Simulation summary

## bare Ni(110), 0.68 nm² cell
r2SCAN+rVV10 results
remark: its electronic state is in doubt
Φ: 4.31 eV